{"compound": "Mg5SeS4", "space_group": "I4/m, No. 87", "system": "carriers: holes, per-atom: 0.1", "method": "r2SCAN", "SC transition temperature (r2SCAN, hole-doped, 0.1 h⁺/atom) [K]": 0.9, "anisotropic Tc at a doping of 0.1 holes per atom (r2SCAN) [K]": 1.0, "r2SCAN electron-phonon coupling constant λ at a doping of 0.1 holes per atom": 0.43, "logarithmic average phonon frequency ω_log at 0.1 holes per atom in r2SCAN [meV]": 16.1}
{"compound": "Cu2CdSiSe3S", "space_group": "Cm, No. 8", "system": "carriers: holes, per-atom: 0.1", "method": "r2SCAN", "SC transition temperature (r2SCAN, hole-doped, 0.1 h⁺/atom) [K]": 0.2, "anisotropic Tc at a doping of 0.1 holes per atom (r2SCAN) [K]": 0.3, "r2SCAN electron-phonon coupling constant λ at a doping of 0.1 holes per atom": 0.36, "logarithmic average phonon frequency ω_log at 0.1 holes per atom in r2SCAN [meV]": 11.9}
{"compound": "ZnAlSbTe", "space_group": "Pmm2, No. 25", "system": "carriers: holes, per-atom: 0.1", "method": "r2SCAN", "SC transition temperature (r2SCAN, hole-doped, 0.1 h⁺/atom) [K]": 0.2, "anisotropic Tc at a doping of 0.1 holes per atom (r2SCAN) [K]": 0.2, "r2SCAN electron-phonon coupling constant λ at a doping of 0.1 holes per atom": 0.35, "logarithmic average phonon frequency ω_log at 0.1 holes per atom in r2SCAN [meV]": 9.8}
{"compound": "Ag2CdSiS4", "space_group": "Pc, No. 7", "system": "carriers: holes, per-atom: 0.1", "method": "r2SCAN", "SC transition temperature (r2SCAN, hole-doped, 0.1 h⁺/atom) [K]": 3.1, "anisotropic Tc at a doping of 0.1 holes per atom (r2SCAN) [K]": 3.4, "r2SCAN electron-phonon coupling constant λ at a doping of 0.1 holes per atom": 0.74, "logarithmic average phonon frequency ω_log at 0.1 holes per atom in r2SCAN [meV]": 8.1}
{"compound": "ZnBeTe2", "space_group": "I-42d, No. 122", "system": "carriers: holes, per-atom: 0.1", "method": "r2SCAN", "SC transition temperature (r2SCAN, hole-doped, 0.1 h⁺/atom) [K]": 0.3, "anisotropic Tc at a doping of 0.1 holes per atom (r2SCAN) [K]": 0.2, "r2SCAN electron-phonon coupling constant λ at a doping of 0.1 holes per atom": 0.36, "logarithmic average phonon frequency ω_log at 0.1 holes per atom in r2SCAN [meV]": 15.6}
{"compound": "MgSnAsP", "space_group": "I2_12_12_1, No. 24", "system": "carriers: holes, per-atom: 0.1", "method": "r2SCAN", "SC transition temperature (r2SCAN, hole-doped, 0.1 h⁺/atom) [K]": 0.7, "anisotropic Tc at a doping of 0.1 holes per atom (r2SCAN) [K]": 0.7, "r2SCAN electron-phonon coupling constant λ at a doping of 0.1 holes per atom": 0.44, "logarithmic average phonon frequency ω_log at 0.1 holes per atom in r2SCAN [meV]": 11.3}